{"compound": "clean Cu(100)", "system": "ordered monolayer of the phosphonic acid C8H19O3P (R-PO(OH)2 → RPO3H* + ½ H2, R = octyl), packing density 5.26 molecules/nm², 2 per supercell", "method": "rev-vdW-DF2", "remark": "this kind of calculation missed its lab check; a proton has passed between the heads, so the equation gives their average form", "monolayer thickness (top atom of the uncoated surface to top atom of the molecules, excluding H) [Å]": 12.7}